Simulation summary

Task: estimate the GAM result for a neutral interstitial C atom in Ru2CoAl3 (P4/nmm) (24-site supercell).
Answer: D(E) averaged from about 0.4 eV below to about 0.4 eV above E_F 0.482 states/eV per atom

Q: What does r2SCAN give for the (100) surface of Rh2PtIn (I4/mmm) (6.0 Å film)?
A: The avg. NN distance r_NN is 2.700 Å, the extent of the slab's atomic coordinates along the surface normal is 4.515 Å and the closest atom–atom distance is 2.666 Å.

Task: estimate the HSE06 result for the (11-20) MgLaNi2P2 surface (P-3m1) (4.0 Å thick film).
Answer: calculated bandgap 0.00 eV

Task: estimate the PBEsol result for Sr2InAs2 (Cmc21).
Answer: volume per atom 29.8 Å3/atom

Q: What does rMS-RPBEl give for ScPtPdZn (I-4m2) (remark: doubtful: it includes the strain energy of another functional's geometry)?
A: The enthalpy of formation is -0.90 eV atom⁻¹.

Q: What does r2SCAN give for TaTiNb4Ge4 (P4/m)?
A: The optical reflectance for 589 nm light is 54.27 %, the real refractive index (589 nm) is 3.048, the real refractive index (193 nm) is 2.518 and the extinction coefficient at 193 nm is 2.472.

Q: What does r2SCAN give for an Al-for-Sc substitution in ScBiRu2O6 (R3) (1 out of 4)?
A: The substitutional energy is 2.25 eV.

Q: What does PBEsol+DMFT give for RuIr3 (I4/mmm)?
A: The maximum PM-phase persistent d-shell moment is 0.104 μB and the largest instantaneous d-shell magnetic moment is 1.563 μB.

Task: estimate the r2SCAN result for a neutral interstitial C atom in Ba3Rh2BiO9 (P-3m1) (30 atoms per supercell, pure elements as reference) (remark: doubtful).
Answer: formation enthalpy -0.66 eV

Q: What does r2SCAN give for the (100) surface of Ag2GaBO4 (I-4) (4.8 Å film)?
A: The γ_surf is 0.71 J m-2.

Task: estimate the r2SCAN result for the (100) Cs2CuBrCl6 surface (I4/mmm) (15.0 Å thick film).
Answer: E_vac − E_CBM 6.13 eV

Task: estimate the r2SCAN result for a neutral vanadium self-interstitial in VPd4Ni3Ge4 (Amm2) (36-site supercell) (remark: doubtful).
Answer: D(E) averaged from about 0.4 eV below to about 0.4 eV above E_F 0.497 states/eV per atom, spin polarisation near the Fermi level -10.39 %, total spin moment m_s of the cell 4.955 μB and maximum site-projected spin moment 1.491 μB

Q: What does WC give for CoPt3 (I4/mmm)?
A: The calculated bandgap is 0.00 eV.

Task: estimate the PBEsol result for neutral Fe on the Co site (11-fold site) in Fe2Co3Pt (P-3m1) (36 atoms per supercell, pure elements as reference).
Answer: formation enthalpy 0.06 eV

Q: What does HSE06 give for the (001) surface of BaCu2Se2 (Pnma) (10.6 Å film)?
A: The E_vac − E_CBM is 2.00 eV.

Q: What does PBEsol give for VNi3 (P63/mmc)?
A: The bulk modulus B is 242 GPa.

Task: estimate the rVV10 result for Y2ScH3I6 (Cm).
Answer: volume per atom 26.0 Å3/atom

Task: estimate the HSE06 result for Cu substituting for Zn (site 1 of 2) in Zn2SnSiAs4 (I-4) (1 in 8) (remark: doubtful: it includes the strain energy of another functional's geometry).
Answer: substitutional energy 1.24 eV

Task: estimate the PET-OMAD-S (machine-learned potential) result for Cd2Zn3STe4 (R3m).
Answer: volume per atom 28.6 Å3/atom

Q: What does HSE06 give for Cs substituting for K in KH4F5 (I41/a) (1 in 4)?
A: The length of lattice vector a is 6.468 Å, the average distance from the impurity site to the 8 nearest atoms is 3.060 Å and the volume change per atom is 6.240 %.

Task: estimate the r2SCAN result for the (100) BaCuGa3 surface (I4mm) (4.4 Å thick film).
Answer: E_vac − E_F 3.28 eV

Q: What does MACE-MPA-0 (machine-learned potential) give for Fe5WSi4 (P4/mmm)?
A: The lowest optical-branch frequency at the BZ center (negative for an imaginary mode) is 69.71 cm⁻¹.

Task: estimate the PBEsol result for the neutral Ge vacancy (site 6 of 6) in Sn3Ge7Si2 (C2) (36 atoms per supercell, pure elements as reference).
Answer: formation enthalpy 2.30 eV

Q: What does PBEsol give for Zr5MnSb3 (P63/mcm)?
A: The D(E) averaged from about 0.4 eV below to about 0.4 eV above E_F is 0.781 states/eV per atom, the spin polarisation near the Fermi level is -0.64 % and the maximum site-projected spin moment is 1.676 μB.

Task: estimate the PBEsol result for the (110) La3InGe surface (Fmmm) (8.7 Å thick film).
Answer: γ_surf 1.13 J m-2

Task: estimate the PBEsol result for a neutral Sr vacancy in Sr2CaLaIr (P4/mmm) (30-atom cell, from the pure elements).
Answer: formation enthalpy 1.20 eV

Task: estimate the PBEsol result for CuZnHgBSe4 (C2).
Answer: volume per atom 20.5 Å3/atom

Q: What does BEEF-vdW give for Mo3Re2S10 (Cm)?
A: The D(E) averaged from about 0.4 eV below to about 0.4 eV above E_F is 0.388 states/eV per atom.

Q: What does OFR2 give for the (100) Cr8N surface (P42/mnm) (16.5 Å thick film)?
A: The E_vac − E_F is 4.74 eV.

Task: estimate the r2SCAN result for the (100) Cu2GaAsSe4 surface (I-42m) (5.7 Å thick film).
Answer: avg. NN distance r_NN 2.309 Å, extent of the slab's atomic coordinates along the surface normal 5.960 Å and closest atom–atom distance 2.279 Å

Q: What does HSE06 give for the (11-20) Au5In2Sb2 surface (P-3m1) (6.1 Å thick film) (remark: doubtful: the cell's symmetry or starting geometry may have kept it from a lower structure)?
A: The E_vac − E_F is 4.65 eV.

Task: estimate the r2SCAN result for the neutral Sr vacancy in BaSrBiAt (R3m) (28-site supercell).
Answer: total spin moment m_s of the cell 2 μB and maximum site-projected spin moment 0.360 μB